hybrid DFT (HSE06) gives tetragonal TaRb2FrTe4 (space group I-42m) (ordered variant in I222) a calculated electronic band gap of 2.09 eV.

hybrid DFT (HSE06) gives MnRu4Pb3 (space group I4/mmm) (+1.6% biaxial strain in the (001) plane, other dimensions held) a calculated electronic band gap of 0.00 eV.

DFT (r2SCAN) predicts that tetragonal Pt6NiCu (space group I4/mmm) has a formation enthalpy of -0.06 eV per atom.

DFT (r2SCAN) gives hexagonal ZnAuCo2Ba4 (space group P-6m2) a V/N of 37.4 Å³ per atom.

DFT (LDA) gives orthorhombic ZrSSe (space group Pmn2_1) a V/N of 23.0 Å³ per atom.

PET-OMat-S (machine-learned potential) predicts that trigonal Pt9FeMn2 (space group P-3m1) has a formation enthalpy of -0.32 eV per atom.

MACE-MPA-0 (machine-learned potential) predicts that cubic CoRhMnSi (space group F-43m) (ε_biax = -2% in the (001) plane) has a strain energy of 4.852 meV/atom and an avg. in-plane stress (+ = tension) of -2.882 GPa.

DFT-PBEsol gives tetragonal Ni2PdSi2 (space group I4/mmm) (at a pressure of 2 GPa) an average DOS within approximately ±0.2 eV of the Fermi level of 0.589 states/eV per atom.

WC gives trigonal ZrLiCsF6 (space group P312) a calculated electronic band gap of 7.06 eV.

PET-OMAD-S+D3(BJ) (machine-learned potential) predicts that monoclinic Ca4Zn2As2BiSb (space group Cm) has a Hill shear modulus of 27.86 GPa, an aggregate Young's modulus Y (VRH) of 69.92 GPa, an isotropic Poisson ratio (VRH) of 0.255, a speed of sound (longitudinal, polycrystalline) of 3.988 km/s, a polycrystalline transverse sound velocity of 2.288 km/s and a Debye temperature from elastic constants of 262.0 K.

DFT (LDA) gives hexagonal Pb3ZnLa5 (space group P6_3/mcm) (ε_biax = +1.6% in the (0001) plane) an average DOS within approximately ±0.4 eV of the Fermi level of 1.075 states/eV per atom.

DFT (r2SCAN) gives rhombohedral ordered Al0.25Ga0.75P0.5As0.5 (space group R3m) a formation enthalpy of -0.52 eV per atom.